second intermediate in the aqueous oxidation of the Ge-Sn bond of GeF3-SnH3 (a cluster model of GeSn) by HO2⁻, 3 further explicit waters, etchant at 1 mol/L, multistep oxidation; at this point: adduct | B3LYP-D4/C-PCM | germanium–tin separation along the bond to the leaving group: 2.639 Å